First-principles data

When a Ga atom (neighbours O at 1.81, 1.92, 1.97 and 2.05 Å; H at 1.70 Å; nearest metal Ga at 3.01 Å; 1.7 Å from the defect) at an O vacancy holding one H (charge 0; as H on metal; the missing O was bonded to 3 Ga; nearest metals Ga at 1.9 Å, Ga at 2.2 Å, Ga at 2.3 Å, Ga at 3.0 Å and Ga at 3.5 Å) in amorphous-phase Ga₂O₃ is calculated with DFT (r2SCAN) (remark: a learned potential made the glass; this form is never the stable one in HSE06), the spin-up minus spin-down s-electron count in the atomic PAW sphere is 0.010 electrons, the p-orbital spin population in the atom's PAW sphere is 0.010 electrons and the d-orbital spin population in the atom's PAW sphere is 0.003 electrons.

When GaMe3 adsorbed on bare amorphous HfO2 (0.84 intact molecules per nm²) is calculated with RPBE-D3//r2SCAN+rVV10 (remark: not checked against measurements; one small patch, and a learned potential made the glass), the adsorbate binding energy E_b (more negative = stronger binding) is -1.30 eV.

When an O atom (neighbours Ga at 1.88 Å (which has 4 O), Ga at 1.89 Å (4 O), Zn at 1.92 Å (4 O)) in amorphous Ga-Zn-O with Ga:Zn = 1:1 (quenched sample no. 6, free of defects) is calculated with LAK ΔSCF on r2SCAN geometries (remark: not checked against measurements; a learned potential made the glass), the ΔBE(O 1s) relative to the O mean in the defect-free film is 0.19 eV.

When B-site Si (SiB) in zinc-blende boron nitride (spin magnetic moments of 0 and 1 μB in charge states +1 and 0, respectively) is calculated with HISS (remark: one charge is never the lowest (negative U)), the generalised configuration coordinate offset ΔQ between the +1 and 0 charge states is 0.97 amu^½ Å and the largest atomic displacement between the +1 and 0 charge states is 0.14 Å.

When CH₃OH(a) → CH₂OH(a) + H(a) on Ru(101̄5) precovered with 1.2 2,4-dimethylpentadienyl/nm² (1.69 nm² cell, dmpd: 2,4-dimethylpentadienyl) is calculated with optB88-vdW//rev-vdW-DF2 (remark: the same calculation in rev-vdW-DF2 missed its lab check on clean surfaces' barriers), the barrier height from the adsorbed reactant to the transition state is 0.57 eV and the activation energy of the reverse reaction from the separately adsorbed products is 0.93 eV.

We ran TASK on interstitial O near the interface of Al2O3 on 4H-SiC(0001) (5.2 Å into the amorphous Al2O3 from interface 2, the C face, (000-1), of 4H-SiC against Al2O3, bonded to 2 Al at charge 0, bonded to 3 Al at charge -2) (remark: one site in one model; one charge is only metastable; the defect moves or rebonds away from this site; the same calculation in HSE06 missed its lab check) and found that its position of the 0/-1 charge transition level relative to the valence-band maximum of 4H-SiC is -0.29 eV.

When an O atom (bonded to 1 In and 2 Ga; 3.27 Å from the defect) at an O vacancy with one H 2.1 Å away (charge -1; as H on metal; the missing O was bonded to 3 Ga; the metals nearest to the vacant site are Ga at 1.7 Å, In at 1.7 Å, Ga at 2.7 Å, Ga at 3.3 Å and Ga at 3.4 Å) in amorphous In-Ga-O with In:Ga = 1:1 is calculated with DFT (r2SCAN) (remark: not checked against measurements; a learned potential made the glass; metals trap two of the electrons, and in HSE06 such forms are almost never as stable as charge +1; includes a lasting rearrangement of the glass; without the cell's charged background, about 0.2 eV higher per unit of positive charge; with the core hole its sign may differ), the initial-state ΔBE(O 1s) vs. the O mean in the defect-free film is 0.24 eV and the initial-state O 1s core-level binding energy shift relative to the same atom in the defect-free structure is -0.20 eV.

When the reaction W(CO)₃(PH₃)(g) + e⁻ → W(CO)₂(PH₃)⁺(g) + CO(g) + 2e⁻ is calculated with CCSD(T)//ωB97X-D3(BJ) (remark: not checked against measurements; a ground state's spin is unsure), the thermochemical threshold E_th(0 K) is 9.40 eV.

When the C-O pair (Cᵢ–Oᵢ) in 4H-silicon carbide (spin magnetic moments of 1 and 0 μB in charge states +1 and 0, respectively) is calculated with HSE06 + one-dimensional multiphonon theory (remark: from an extrapolated curve; such values missed their lab check badly, and real capture can be far faster), the σ_p(T = 300 K) for direct multiphonon capture of a hole at a defect of charge 0 is 1.5e-18 cm², the σ_p(T = 150 K) for direct multiphonon capture of a hole at a defect of charge 0 is 1.1e-18 cm², the σ_p(T = 450 K) for direct multiphonon capture of a hole at a defect of charge 0 is 3.1e-18 cm², the C_p (300 K, direct multiphonon capture, defect charge q = 0 before capture) is 1.4e-11 cm³/s and the activation energy of the hole capture cross section near 300 K for charge state 0 is 0.03 eV.

When the etch step *TiBr2 + *Br → TiBr3(g) (the Ti is an adatom, and takes Br from the terrace) on Ti(0001) with 3.4 Br per nm² on its terrace (1.19 nm² cell) is calculated with transition-state theory on r2SCAN+rVV10 (remark: not checked against measurements; a higher saddle may lie on the way; r2SCAN+rVV10's magnetism here may be an artefact; the products lie above the transition state), the log10(k/s⁻¹) for barrier crossing at 25 °C is 10.3, the log10(k/s⁻¹) for barrier crossing at 250 °C is 11.4 and the log10(k/s⁻¹) for barrier crossing at 600 °C is 11.9.

We ran PBE0-D3(BJ)//ωB97X-D3(BJ) on the gas-phase dissociation W(CO)4(NMe3) → W(CO)4 + NMe3 (remark: not checked against measurements) and found that its bond dissociation energy at 0 K is 1.73 eV.

When Ti at an interstitial site (Tiᵢ) in CdMg₃Te₄ (No. 215) (alloy with ordered site occupancies) is calculated with r2SCAN+rVV10 with HSE06 band edges (remark: a lower state may be missing; such peaks were too low in GaN), the PL peak position for radiative electron capture by the +2 charge state is 1.25 eV.

We ran r2SCAN+rVV10 + harmonic transition-state theory on rescaled rev-vdW-DF2 geometries and vibrations on diffusion of O toward the bulk at the Al/Ir-terminated IrAl(110) surface (most weakly bound O adatom at a coverage of 5.9 atoms/nm² (3 per cell), the rest remaining adsorbed, from its most stable surface site to its most stable subsurface site within 2.15 Å of the surface) (remark: not checked against measurements; rough, as the saddle is mainly a motion of other atoms; the saddle leads to a state with another adatom moved) and found that its log₁₀(k/s⁻¹) at 200 °C is -17.9, its log₁₀(k/s⁻¹) at 300 °C is -12.6 and its log₁₀(k/s⁻¹) at 400 °C is -8.8.

We ran HSE06 ΔSCF on r2SCAN+rVV10 geometries on an F atom (bonded to In of the surface) of reacted SF6 (split into F3S (with no bond to the surface), F (on In), F (on As) and F (on Ga)) on bare In0.5Ga0.5As(110) (coverage 0.69 per nm²) (remark: its lab check passed, but had no case like this; the alloy is an ordered stand-in; other products may be lower) and found that its F 1s core ionization energy (relative to the vacuum level of the surface with no adsorbate, calibrated using one experimental peak) is 689.09 eV.

When an H atom (neighbours Zn at 1.64 Å (which has 2 O), In at 2.01 Å (4 O); nearest O at 2.74 and 2.80 Å) at an O vacancy holding one H (charge 0; as H on metal; the missing O was bonded to 1 In and 2 Zn; nearest metals Zn at 1.5 Å, Zn at 2.2 Å, In at 2.3 Å, Ga at 3.0 Å and Zn at 3.4 Å) in amorphous InGaZnO₄ with a low mass density of 5.53 g cm⁻³ is calculated with DFT (r2SCAN) (remark: not checked against measurements; a learned potential made the glass; it may ionize in a larger cell; this form is never the stable one in HSE06), the ¹H isotropic hyperfine coupling constant is 148 MHz, the principal ¹H hyperfine coupling constant of least magnitude is 141 MHz, the middle eigenvalue of the ¹H hyperfine matrix (ordered by magnitude) is 143 MHz and the largest-magnitude principal value of the ¹H hyperfine tensor is 160 MHz.

When Ga on Zr's site next to Ge on Zr's site in monoclinic ZrO2 (P21/c) (charge 0, spin 1/2, about C1 symmetry, nucleus: Ga with 4 O at 1.89 to 1.94 Å, part of the defect, 2.46 Å from the atom with the most spin) is calculated with PBEsol on HSE06 geometries (remark: a lower, rearranged state exists), the nuclear quadrupole coupling constant (NQCC) of gallium-69 is 31.6 MHz and the atomic spin population (Voronoi partitioning) is -0.006 electrons.